At the PBE0 level, C16H11N3 (space group P-1) (at 1 GPa) shows a calculated bandgap energy of 3.15 eV.

According to PBE0, LN-type ZnSnO3 has a calculated bandgap energy of 3.85 eV. Experimentally, ZnSnO3 (R3c) has a band gap of 3.4 eV.

According to HSE06, ordered Sn0.5Ge0.5Se0.5Te0.5 (space group R3m) (uniaxial ε_[0001] = +3%, ε_⊥ = 0) has a calculated bandgap energy of 0.34 eV.

According to HSE06, Fe2IrRh3Pt3 (space group Cm) ((010) plane strained biaxially by +1%) (remark: not the ground state) has a calculated bandgap energy of 0.00 eV.

At the LDA level, Xe (space group Fm-3m) shows a calculated bandgap energy of 5.85 eV. When Xe (solid) is measured, the band gap is 9.3 eV (solid, at zero pressure).

At the r²SCAN+rVV10 level, BaCaHf2O6 (space group Fm-3m) (on the lattice of BaSrHf2O6) shows a calculated bandgap energy of 4.22 eV.

According to HSE06, ordered Sn0.75Si0.25C (space group P-6m2) has a calculated bandgap energy of 0.00 eV.

According to HSE06, Mn2Zn2N (space group P4/mmm) (in the Mn2Cu2N lattice) has a calculated bandgap energy of 0.00 eV.

According to HSE06@PBE, La2Y3LuO9 (space group P3m1) (-1.2% uniaxial strain parallel to [0001]) has a calculated bandgap energy of 5.72 eV.

According to PBEsol, MnFe2Al3 (space group Cmmm) (at 4 gigapascals) has a calculated bandgap energy of 0.00 eV.

According to HSE06, MgCd5O6 (space group P31m) has a calculated bandgap energy of 1.58 eV.

At the PBEsol level, Ge3SeTe2 (space group P-3m1) shows a calculated bandgap energy of 0.20 eV.